Computed values

a-InGaZnO (In:Ga:Zn = 1:2:1), 18 Zn atoms, defect-free, quenched sample 8
functional: DFT-r2SCAN
remark: not checked against measurements; a learned potential made the glass
SD over atoms of the Zn 1s chemical shift (initial state): 0.26 eV
minimum initial-state ΔBE(Zn 1s) referenced to the average BE: -0.52 eV
most positive initial-state Zn 1s chemical shift from the average binding energy of these zinc atoms: 0.43 eV

a-InGaZnO (In:Ga:Zn = 2:1:2), 28 Zn atoms, defect-free, quenched sample 6
functional: DFT-r2SCAN
remark: not checked against measurements; a learned potential made the glass
SD over atoms of the Zn 1s chemical shift (initial state): 0.22 eV
minimum initial-state ΔBE(Zn 1s) referenced to the average BE: -0.40 eV
most positive initial-state Zn 1s chemical shift from the average binding energy of these zinc atoms: 0.52 eV